Computed values

[PBEsol] rutile TiO2 with 2 Al_Ti and 1 V_O per 16-f.u. cell, lowest arrangement found, (101) film at 0% biaxial strain, space group Cm, the ideal rutile cell's axes, single domain at 0 K and fixed strain (remark: the same calculation in r2SCAN+rVV10 missed its lab check; functionals give different space groups; for one orientation of the dopants; seems to include a switch that may be irreversible; the cell is polar, so this may be a frozen ferroelectric's response; r2SCAN+rVV10 missed a lab check of how strain shifts anatase's soft mode; undoped rutile TiO2 comes out much too soft): polarization induced by 1 MV/cm (normal to the film, in the softer sense) = 30.52 μC/cm², energy density stored at 1 MV/cm (normal to the film, in the softer sense) = 4.51 J/cm³
[LDA] perovskite-phase SrTiO3 with Ba occupying 3 of the Sr sites in 4 formula units, lowest arrangement found, (001) film at -2% biaxial strain, space group P4mm, pseudocubic axes a ≤ b, single domain at 0 K and fixed strain (remark: the same calculation in r2SCAN+rVV10 missed its lab check; for one orientation of the dopants; the cell is polar, so this may be a frozen ferroelectric's response; r2SCAN+rVV10 missed a lab check of how strain shifts anatase's soft mode; omits the quantum motion that keeps real SrTiO3 non-polar): polarization induced by 1 MV/cm (normal to the film, in the softer sense) = 2.89 μC/cm², energy density stored at 1 MV/cm (normal to the film, in the softer sense) = 1.47 J/cm³
[r2SCAN+rVV10 with PBEsol's Born charges and ε∞] rutile TiO2 with 2 Ga_Ti and 1 V_O per 8-f.u. cell, most energetically favorable configuration examined, (110) film with 0% biaxial misfit strain, symmetry Cm, ideal rutile parent-cell axes a ≤ b, constant-strain monodomain response at 0 K (remark: this method missed its lab check; functionals disagree on whether it's polar; for one orientation of the dopants; the cell is polar, so this may be a frozen ferroelectric's response; r2SCAN+rVV10 missed a lab check of how strain shifts anatase's soft mode; undoped rutile TiO2 comes out much too soft): polarization induced by 1 MV/cm (normal to the film, in the softer sense) = 9.28 μC/cm², energy density stored at 1 MV/cm (normal to the film, in the softer sense) = 4.95 J/cm³
[PBEsol] rutile TiO2 with 1 Mg for Ti and 1 O vacancy in 8 formula units, lowest arrangement found, (110) film clamped to the lattice of MoO2, space group P1, the ideal rutile cell's axes a ≤ b, single domain at 0 K and fixed strain (remark: the same calculation in r2SCAN+rVV10 missed its lab check; for one orientation of the dopants; the cell is polar, so this may be a frozen ferroelectric's response; r2SCAN+rVV10 missed a lab check of how strain shifts anatase's soft mode; undoped rutile TiO2 comes out much too soft): polarization induced by 1 MV/cm (normal to the film, in the softer sense) = 3.43 μC/cm², energy density stored at 1 MV/cm (normal to the film, in the softer sense) = 1.70 J/cm³
[LDA] perovskite-phase SrTiO3 with Zr occupying 1 of the Ti sites in 4 formula units, (110) thin film at an equibiaxial strain of 0%, P1 phase, pseudocubic coordinates with a ≤ b, single-domain response at fixed strain and 0 K (remark: the same calculation in r2SCAN+rVV10 missed its lab check; for one orientation of the dopants; seems to include a switch that may be irreversible; the cell is polar, so this may be a frozen ferroelectric's response; r2SCAN+rVV10 missed a lab check of how strain shifts anatase's soft mode; omits the quantum motion that keeps real SrTiO3 non-polar): polarization induced by 1 MV/cm (normal to the film, in the softer sense) = 30.73 μC/cm², energy density stored at 1 MV/cm (normal to the film, in the softer sense) = 8.66 J/cm³
[LDA] perovskite SrTiO3 with 1 La for Sr and 1 Al for Ti in 4 formula units, lowest arrangement found, (001) film at +3% biaxial strain, space group P1, pseudocubic axes a ≤ b, single domain at 0 K and fixed strain (remark: the same calculation in r2SCAN+rVV10 missed its lab check; for one orientation of the dopants; the cell is polar, so this may be a frozen ferroelectric's response; r2SCAN+rVV10 missed a lab check of how strain shifts anatase's soft mode; omits the quantum motion that keeps real SrTiO3 non-polar): polarization induced by 1 MV/cm (normal to the film, in the softer sense) = 3.78 μC/cm², energy density stored at 1 MV/cm (normal to the film, in the softer sense) = 1.89 J/cm³
[r2SCAN+rVV10 with PBEsol's Born charges and ε∞] rutile TiO2 with 2 Al_Ti and 1 V_O per 8-f.u. cell, most energetically favorable configuration examined, (110) film with -2% biaxial misfit strain, symmetry Cm, ideal rutile parent-cell axes a ≤ b, constant-strain monodomain response at 0 K (remark: this method missed its lab check; r2SCAN+rVV10 missed a lab check of how strain shifts anatase's soft mode; undoped rutile TiO2 comes out much too soft): polarization induced by 1 MV/cm (normal to the film, in the softer sense) = 2.07 μC/cm², energy density stored at 1 MV/cm (normal to the film, in the softer sense) = 1.04 J/cm³
[LDA] rutile TiO2 supercell (8 formula units) with 1 Sn substituting for Ti, (101) epi layer, fully strained to SnO2, sp. gr. P1, ideal rutile a, b, c axes, single domain at 0 K, fixed-strain boundary conditions (remark: the same calculation in r2SCAN+rVV10 missed its lab check; for one orientation of the dopants; the cell is polar, so this may be a frozen ferroelectric's response; r2SCAN+rVV10 missed a lab check of how strain shifts anatase's soft mode; undoped rutile TiO2 comes out much too soft): polarization induced by 1 MV/cm (normal to the film, in the softer sense) = 9.32 μC/cm², energy density stored at 1 MV/cm (normal to the film, in the softer sense) = 4.62 J/cm³
[LDA] perovskite-phase SrTiO3 with Ba occupying 3 of the Sr sites in 4 formula units, lowest arrangement found, (001) film clamped to the lattice of SrRuO3, space group P4mm, pseudocubic axes a ≤ b, single domain at 0 K and fixed strain (remark: the same calculation in r2SCAN+rVV10 missed its lab check; for one orientation of the dopants; the cell is polar, so this may be a frozen ferroelectric's response; r2SCAN+rVV10 missed a lab check of how strain shifts anatase's soft mode; omits the quantum motion that keeps real SrTiO3 non-polar): polarization induced by 1 MV/cm (normal to the film, in the softer sense) = 3.46 μC/cm², energy density stored at 1 MV/cm (normal to the film, in the softer sense) = 1.76 J/cm³
[LDA] perovskite-phase SrTiO3 with Hf occupying 1 of the Ti sites in 4 formula units, monodomain (110) film commensurately strained to SrRuO3, P1 phase, a ≤ b in pseudocubic notation, fixed-strain conditions at 0 K (remark: the same calculation in r2SCAN+rVV10 missed its lab check; for one orientation of the dopants; seems to include a switch that may be irreversible; the cell is polar, so this may be a frozen ferroelectric's response; r2SCAN+rVV10 missed a lab check of how strain shifts anatase's soft mode; omits the quantum motion that keeps real SrTiO3 non-polar): polarization induced by 1 MV/cm (normal to the film, in the softer sense) = 17.48 μC/cm², energy density stored at 1 MV/cm (normal to the film, in the softer sense) = 3.96 J/cm³
[PBEsol] MgO:Be (rock salt, 4 Be_Mg in 16 f.u.), one quasi-random cell, (111) film clamped to the lattice of VN, space group P1, pseudocubic axes a ≤ b ≤ c, single domain at 0 K and fixed strain (remark: not checked against measurements; for one orientation of the dopants; r2SCAN+rVV10 missed a lab check of how strain shifts anatase's soft mode; r2SCAN+rVV10 misses the rise in permittivity seen in real (Be,Mg)O films): polarization induced by 1 MV/cm (normal to the film, in the softer sense) = 0.86 μC/cm², energy density stored at 1 MV/cm (normal to the film, in the softer sense) = 0.43 J/cm³
[PBEsol] rutile TiO2 with 2 Al_Ti and 1 V_O per 16-f.u. cell, most stable configuration found, pseudomorphic (110) film on RuO2, Cm symmetry, parent rutile axes a ≤ b, monodomain, 0 K, fixed strain (remark: the same calculation in r2SCAN+rVV10 missed its lab check; the rutile cell can't hold a distortion that may lower it; for one orientation of the dopants; the cell is polar, so this may be a frozen ferroelectric's response; r2SCAN+rVV10 missed a lab check of how strain shifts anatase's soft mode; undoped rutile TiO2 comes out much too soft): polarization induced by 1 MV/cm (normal to the film, in the softer sense) = 5.62 μC/cm², energy density stored at 1 MV/cm (normal to the film, in the softer sense) = 2.82 J/cm³
[LDA] MgO:Be (rock salt, 4 Be_Mg in 16 f.u.), one quasi-random cell, (111) film clamped to the lattice of NbN, space group P1, pseudocubic axes a ≤ b ≤ c, single domain at 0 K and fixed strain (remark: not checked against measurements; the rock-salt cell is probably only metastable; the rock-salt cell is far from its ideal form; for one orientation of the dopants; r2SCAN+rVV10 missed a lab check of how strain shifts anatase's soft mode; r2SCAN+rVV10 misses the rise in permittivity seen in real (Be,Mg)O films): polarization induced by 1 MV/cm (normal to the film, in the softer sense) = 1.04 μC/cm², energy density stored at 1 MV/cm (normal to the film, in the softer sense) = 0.52 J/cm³
[LDA] rutile TiO2 with 1 Mg_Ti and 1 V_O per 8-f.u. cell, most energetically favorable configuration examined, (001) film with 0% biaxial misfit strain, symmetry Cm, ideal rutile parent-cell axes a ≤ b, constant-strain monodomain response at 0 K (remark: the same calculation in r2SCAN+rVV10 missed its lab check; the cell is polar, so this may be a frozen ferroelectric's response; r2SCAN+rVV10 missed a lab check of how strain shifts anatase's soft mode; undoped rutile TiO2 comes out much too soft): polarization induced by 1 MV/cm (normal to the film, in the softer sense) = 7.24 μC/cm², energy density stored at 1 MV/cm (normal to the film, in the softer sense) = 3.54 J/cm³
[r2SCAN+rVV10 with PBEsol's Born charges and ε∞] CaZrO3 in its perovskite form, (001) film at +3% biaxial strain, space group Cc, pseudocubic axes a ≤ b, single domain at 0 K and fixed strain (remark: not checked against measurements; r2SCAN+rVV10 missed a lab check of how strain shifts anatase's soft mode): polarization induced by 1 MV/cm (normal to the film, in the softer sense) = 1.79 μC/cm², energy density stored at 1 MV/cm (normal to the film, in the softer sense) = 0.89 J/cm³
[LDA] rutile TiO2 supercell (8 formula units) with 1 Si substituting for Ti, (101) epi layer, fully strained to SnO2, sp. gr. P1, ideal rutile a, b, c axes, single domain at 0 K, fixed-strain boundary conditions (remark: the same calculation in r2SCAN+rVV10 missed its lab check; the cell is polar, so this may be a frozen ferroelectric's response; r2SCAN+rVV10 missed a lab check of how strain shifts anatase's soft mode; undoped rutile TiO2 comes out much too soft): polarization induced by 1 MV/cm (normal to the film, in the softer sense) = 4.86 μC/cm², energy density stored at 1 MV/cm (normal to the film, in the softer sense) = 2.41 J/cm³